DFT results

| crystal | case | theory | remark | result |
|---|---|---|---|---|
| hydroxylated (0001) surface of α-quartz SiO<sub>2</sub>, initially with 9.7 geminal silanol groups nm⁻², after adsorbing 4.2 HF nm⁻² | 1.44 nm² cell | r2SCAN+rVV10 | a rebuilt layer, which a real surface needn't reach | highest occupied level of the slab (relative to vacuum) -7.78 eV; lowest unoccupied level of the slab (relative to vacuum) -1.44 eV |
| the gas-phase reaction SiH3(NHiPr) → SiH3(NH2) + propene | - | ωB97M-V//PBE0-D3(BJ) | not checked against measurements | reaction enthalpy at 298 K 66.0 kJ/mol; Gibbs energy of reaction at 298 K and 1 bar 16 kJ/mol; Gibbs energy of reaction at 500 K and 1 bar -20 kJ/mol; Gibbs energy of reaction at 700 K and 1 bar -55 kJ/mol |